With GGA-PBEsol, we obtain for an isolated Hf adatom on the bare AlN(10$\bar{1}$0) surface (remark: the same calculation in r2SCAN+rVV10 missed its lab check on barriers; the adatom is metastable, as it's lower once it enters or rearranges the surface) an activation energy for adatom hopping along the easiest direction of 1.267 eV and a ΔE$_{hop}$, second easiest direction of 3.520 eV.
With r2SCAN+rVV10, we obtain for a single Al adatom on a MoSe$_{2}$ monolayer (remark: this method missed its lab check on barriers) an activation energy for adatom hopping along the easiest direction of 0.236 eV.